Simulation summary

formula	space group	case	observed	method	remark	result
MgZrRh	Pnma, orthorhombic	Ir incorporated on the Rh sublattice, 1/8 substitution	-	HISS	-	density of states N(E) averaged over approximately E_F ± 0.4 eV 0.464 states/eV per atom
YNiZn3	P21/m	-	-	PET-OMat-S (machine-learned potential)	-	wavenumber of the lowest-lying optical phonon at the Brillouin zone centre (negative if imaginary) 58.46 cm⁻¹
(10-10)-oriented CaMgCu surface	P-62m, hexagonal	film 6.5 angstroms in thickness	-	DFT (r2SCAN)	-	vacuum work function 2.80 eV
InAlN2	R3m, rhombohedral	As incorporated on the N sublattice (next to 1 Al and 3 In), 1/16 substitution	Al0.5In0.5N (alloy, wurtzite, P63mc): optical gap 2.56 eV (film, sputtered on sapphire, degenerate n-type 10^20-10^21 cm-3, Burstein-Moss shifted)	hybrid DFT (HSE06)	-	computed maximum bandgap in the neighbourhood of the Fermi energy 0.383 eV; computed energy of the lowest unoccupied state relative to the highest occupied state 0.383 eV
Cu3AsS4	I-42m, tetragonal	Se incorporated on the Cu sublattice (site 1 of 2), 1/12 substitution	-	hybrid DFT (HSE06)	doubtful: a missing or small moment may come from starting with too little spin, or none	density of states N(E) averaged over approximately E_F ± 0.4 eV 0.110 states/eV per atom
L10 manganese aluminum	-	Ag incorporated on the Mn sublattice, 1/16 substitution	-	r2SCAN+rVV10	-	substitution energy E_sub 1.05 eV
(100)-oriented InAl2As3 surface	Pmn2_1, orthorhombic	film 12.3 angstroms in thickness	-	hybrid DFT (HSE06)	-	E_vac − E_CBM 3.90 eV
Li2MgRuO4	P2/m, monoclinic	neutral Ru-site vacancy, 32-atom simulation cell	-	PBEsol+DMFT	-	maximum long-time d-shell magnetic moment in the paramagnetic phase 2.406 μB; largest instantaneous d-shell magnetic moment 2.715 μB
LaIrAl6	P4/mmm	neutral Al interstitial, 32-atom cell, from the pure elements	-	r2SCAN+SOC	-	E_f 0.55 eV
Y6Te3Se2	C2/m	neutral Se vacancy, 33-atom cell	-	DFT (r2SCAN)	-	average outward relaxation of the first-neighbor shell around the defect -0.076 angstrom; maximum host-atom displacement 0.105 angstrom
ZrTaSe4	P-3m1	Bi substituting for Se (next to 3 Ta), 1 in 16	-	HSE06+D3(BJ)	doubtful	substitution energy E_sub 1.92 eV
(110)-oriented pyroxene-type iron metagermanate surface	-	film 13.0 angstroms in thickness	-	vdW-DF	-	E_vac − E_CBM 4.66 eV